First-principles data

3C-SiC, iodine dopant on a carbon site, charge +3, defect conc. 1E20 cm-3, w/o free-carrier scattering
functional: PBEsol (partly with r2SCAN force constants) + T-matrix and Boltzmann transport
remark: the same calculation in r2SCAN missed its lab check on dopants that give free carriers; the defect's scattering is probably a little low; may not be converged in the phonon mesh; from a small supercell, whose images affect the defect strongly
phonon heat conductivity at a temperature of 200 K: 200 W/m·K
phonon heat conductivity at a temperature of 400 K: 130 W/m·K
phonon heat conductivity at a temperature of 600 K: 97.6 W/m·K